Calculated properties

## zincblende indium phosphide, -2% biaxial strain parallel to (110)
HSE06 hybrid DFT results
frequency of the lowest Γ-point optical mode (negative values denote imaginary frequencies): 307.8 cm^-1

## rhombohedral CaIn2P2 (calcium indium phosphide) (#166)
DFT (PBEsol) results
E_form: -0.60 eV/atom

## tetragonal ordered ZnS0.2Se0.8 (#82)
r2SCAN meta-GGA results
volume: 22.1 Å3/atom

## tetragonal Sc8Zr2ZnHg intermetallic (#139), +2% strain applied along the [110] axis
r2SCAN meta-GGA results
computed E_g: 0.00 eV

## zincblende cadmium oxide
DFT (PBEsol) results
E_form: -1.01 eV/atom
observed: CdO (fcc, Fm-3m): formation enthalpy = -258.2 kJ/mol (298 K)

## CsInZrF6 (C2)
BEEF-vdW results
volume: 24.8 Å3/atom

## hexagonal CsZnAs (cesium zinc arsenide) (#194)
GAM results
remark: without LO-TO splitting
top zone-centre optical mode: 176 cm^-1

## HfTiMoCu (Imm2)
SOGGA results
volume: 15.7 Å3/atom